When Bi2InP2Pt7 (I4/mmm, #139) is calculated with r2SCAN meta-GGA, the Bi 6s orbital occupancy per atom is 1.9, the Bi 6s-band center vs. EF (occupied states) is -10.98 eV, the Bi 6p orbital occupancy per atom is 3.0, the Bi 6p-band center vs. EF (occupied states) is -3.44 eV, the P 3p orbital occupancy per atom is 3.4 and the P 3p-band center vs. EF (occupied states) is -4.95 eV.
We ran r2SCAN+rVV10 on AsBi2SbY4 (P2/m, #10) and found that its elastic tensor component C44 is 56.7 GPa, its elastic tensor component C55 is 56.5 GPa, its elastic tensor component C66 is 42.7 GPa, its elastic tensor component C15 is -19.0 GPa, its elastic tensor component C25 is 19.0 GPa and its elastic tensor component C35 is 0.2 GPa.